Simulation summary

| crystal | system | method | remark | apparent barrier (transition state vs. separated reactants) [eV] | energy barrier with respect to the adsorbed state [eV] | ΔE, separated reactants → adsorbed products [eV] | reaction energy including product desorption, relative to the separated reactants [eV] |
|---|---|---|---|---|---|---|---|
| amorphous SiO2 surface with an OH density of 4.1 nm⁻² | reaction O-[C3H9Si]* + HfCp(OMe)3 → O-Hf(C5H5)(OMe)2* + [C3H9Si]OMe (HfCp(OMe)3 = (cyclopentadienyl)trimethoxohafnium) at a full inhibitor layer of (dimethylamino)trimethylsilane (bound by SiMe3(NMe2) + H* → SiC3H9* + C2H7N; 2.8 per nm²), surface cell area 1.45 nm² | rev-vdW-DF2//r2SCAN+rVV10 | not checked against measurements; one patch of a glass that a learned potential made; the slab has a lower form | 1.08 | 1.66 | 0.02 | 0.06 |